Within PBEsol, TlCu2Te2 in I4/mmm is found to have a shear modulus G of 17 GPa and an elastic modulus of 45 GPa.

Ba6Mg2MnHfMo2O18 in Immm was studied in r²SCAN+U, where its shear modulus G equals 89 GPa and its elastic modulus equals 220 GPa.

Within r2SCAN, LiNb<sub>2</sub>O<sub>4</sub>H in R-3m is found to have a shear modulus G of 84 GPa and an elastic modulus of 220 GPa.

LuBiO<sub>4</sub> in Cmmm was studied in r²SCAN+rVV10, where its shear modulus G equals 72 GPa and its elastic modulus equals 189 GPa.

Within r2SCAN, MnMoO<sub>4</sub> in Cmcm is found to have a shear modulus G of 34 GPa and an elastic modulus of 85 GPa.

MnNi<sub>3</sub> in P6<sub>3</sub>/mmc was studied in r2SCAN, where its shear modulus G equals 81 GPa and its elastic modulus equals 213 GPa.

Within r2SCAN, KPt<sub>63</sub> in Fm-3m is found to have a shear modulus G of 58 GPa and an elastic modulus of 162 GPa.

Mn<sub>2</sub>PtB<sub>2</sub> in Cmmm was studied in r2SCAN, where its shear modulus G equals 120 GPa and its elastic modulus equals 296 GPa.